DFT results

compound, symmetry, system, method, electron affinity [eV]
(0001) ZrP2Se6 surface, "R3, rhombohedral", "top layer 3 Se, then P, from the bulk band edges", r2SCAN+rVV10, 4.53
SrCaCrF7, Pnma, "(010) surface, ending in F over F and SrCaCrF3, from the bulk band edges", HSE06, 2.56
In2TeS4, I4/m, "(100) surface, ending in 2 S over In2Te, from the bulk band edges", HSE06, 4.43
marcasite-type RuP2, Pnnm, "(110) surface, ending in P over P and 2 Ru, from the bulk band edges", HSE06, 5.03
Ba2La3Si3O12F, P63/m, "(0001) surface, ending in half a plane of Ba over 3 O, La3Si3O6F, 3 O, 2 Ba and 3 O, from the bulk band edges", HSE06, -0.22
(1 0 0) C14H28CoN2O12 surface, "P-1, triclinic", "top layer H, then C, from the bulk band edges", r2SCAN+U+rVV10, 3.18
(0 0 1) ZrAg2F6 surface, "P42/mnm, tetragonal", "top layer Ag, then 2 F, from the bulk band edges", r2SCAN, 2.98
ZnBeSe2, Cm, "(30-1) surface, ending in Zn2Be2Se3 over Se, from the bulk band edges", r2SCAN, 3.00
(1 0 0) double perovskite WMnBa2O6 surface, -, "top layer MnWO4, then O, from the bulk band edges", r2SCAN+U, 3.14
La3SbN2, Pmmn, "(011) surface, ending in Sb over 2 La, from the bulk band edges", HSE06, 2.32
C3H4KN3OS3, P-1, "(101) surface, ending in NS3 over C3H3N, from the bulk band edges", r2SCAN+rVV10, 3.48
KLi2BO3, Pnma, "(011) surface, ending in Li over K, from the bulk band edges", HSE06, -0.97
CuAlTe2, I-42d, "(101) surface, ending in Cu over Te, from the bulk band edges", r2SCAN+rVV10, 3.21
CaMoO4, C2/m, "(001) surface, ending in O over Mo, from the bulk band edges", HSE06, 3.46
(1 0 5) tetragonal BaO2 surface, -, "top layer a half-occupied layer of BaO2, then BaO2, from the bulk band edges", HSE06, 0.89
YF3, P-3c1, "(10-10) surface, ending in F over YF, F and F, from the bulk band edges", r2SCAN, -0.09